DFT results

Crystal  Symmetry  Case  Functional  Remark  Result
Hf3Cr3AsP2  P-62m  -  r2SCAN+rVV10  -  DOS within ~0.4 eV of EF 0.678 states/eV per atom; E_mix (ref. HfCrP and HfCrAs, both P-62m) 31.70 meV per atom
Ta3WTi2C6  P-1  -  r2SCAN+D3(BJ)-ATM  -  DOS within ~0.4 eV of EF 0.324 states/eV per atom
FeCo3PtNi3  R-3m  -  DFT-HSE06  -  DOS within ~0.4 eV of EF 0.251 states/eV per atom; spin polarisation near the Fermi level -34.50 %; largest local spin magnetic moment μ_spin 3.366 μ_B
Sc3InO  Pm-3m  neutral In vacancy, 35-atom cell  DFT-r2SCAN  -  DOS within ~0.4 eV of EF 0.700 states/eV per atom
Pt4Cu2Al9  P3m1  -  HSE12s  -  DOS within ~0.4 eV of EF 0.171 states/eV per atom
TaMo2CN2  P-6m2  -  rMS-RPBEl  -  DOS within ~0.4 eV of EF 0.304 states/eV per atom
AgIn2Sn2  I4mm  neutral In-on-Ag antisite, 25-atom cell  DFT-HSE06  -  DOS within ~0.4 eV of EF 0.424 states/eV per atom
CaMg4Pd2  P42/mnm  -  SCAN+rVV10  -  DOS within ~0.4 eV of EF 0.405 states/eV per atom
WIrRhAl  I4/mmm  -  DFT-r2SCAN  -  DOS within ~0.4 eV of EF 0.292 states/eV per atom; GH 168.9 GPa; VRH Young's modulus 422.4 GPa; E_mix (ref. WRh2Al and WIr2Al, both P4/mmm) -9.265 meV per atom; VRH Poisson's ratio 0.250; aggregate compressional wave velocity VP 5.818 km/s
FeNi6Ga  P4/mmm  neutral Ga vacancy, 32-atom cell  GAM  -  DOS within ~0.4 eV of EF 0.918 states/eV per atom; spin polarisation near the Fermi level -59.24 %; net magnetic moment of the simulation cell (spin only) 24.62 μ_B; largest local spin magnetic moment μ_spin 3.089 μ_B
NbW2MoB4  Amm2  neutral W vacancy, 24-atom cell  DFT-PBEsol  doubtful: the average over energy may be far from the value at the Fermi level itself, and can even change the other way  DOS within ~0.4 eV of EF 0.347 states/eV per atom
Hf6CoGa2  P-62m  -  DFT-PBEsol  -  DOS within ~0.4 eV of EF 0.981 states/eV per atom